DFT results

crystal & space group & method & V/N [Å³/atom] \\
\hline
MgCdS2 & Pmc2_1 & PET-OMAD-S (machine-learned potential) & 24 \\
MgCd3Ta4Cu16 & P-43m & PET-OMAD-S (machine-learned potential) & 13 \\
Ca3Hf2SnN6 & C2/m & PBEsol & 13 \\
NbVSi & Pnma & r2SCAN & 15 \\